Computed values

ScIrCoAl (space group No. 119); PBEsol; mean atomic volume 13.9 A^3/atom
YTi2Mn3 (space group No. 123); r2SCAN (remark: doubtful); magnetic moment per atom 1.17 Bohr magnetons per atom
NaSbF6 (space group No. 148), on the lattice of NaBiF6; PBEsol+D3(BJ); calculated direct gap Eg,dir 5.306 eV
AlNbO4 (space group Pnc2), +0.8% uniaxial strain along [100]; PBEsol; lowest zone-center optical phonon frequency (negative if imaginary) 146.4 1/cm
thortveitite (Sc2Si2O7); DD-RSH-CAM; calculated band gap Eg 8.91 eV
MgZnCuInS4 (space group I-4), +6.75% shear strain between [001] and [110]; revPBE0; calculated direct gap Eg,dir 2.863 eV
Ta5Fe (space group No. 123); MS2; density of electronic states g(E) within roughly 0.2 eV on either side of the Fermi level 0.885 states/eV per atom; spin polarisation in the vicinity of the Fermi level 5.49 %; highest spin moment of any atom 1.252 Bohr magnetons
ZrNI (space group No. 129); r2SCAN+D3(BJ); mean atomic volume 22.0 A^3/atom
SrCaNCl (space group No. 186); PET-MAD-S 1.6 (machine-learned potential); lowest zone-center optical phonon frequency (negative if imaginary) 52.21 1/cm
wurtzite SiGe (space group No. 186); PBEsol; mean atomic volume 21.2 A^3/atom
TaMo2Si2C5 (space group No. 156); MACE-MPA-0 (machine-learned potential); mean atomic volume 12.0 A^3/atom
Rb2AsAgCl6 (space group No. 225), on the lattice of Rb2ScAgCl6; PBEsol (remark: without LO-TO splitting); highest phonon wavenumber at q = 0 (without LO–TO splitting) 275 1/cm
ThOHI (space group No. 166); LDA; mean atomic volume 18.8 A^3/atom
YbWO4 (space group No. 65); PET-OMat-S (machine-learned potential) (remark: without LO-TO splitting); highest phonon wavenumber at q = 0 (without LO–TO splitting) 785 1/cm
BaCaBi2O4I2 (space group Amm2); HSE06; ΔEf -1.88 eV/atom
InYSn2 (space group No. 123); LDA (remark: doubtful); mean Fermi velocity ⟨vF⟩ 7.475 10⁵ m/s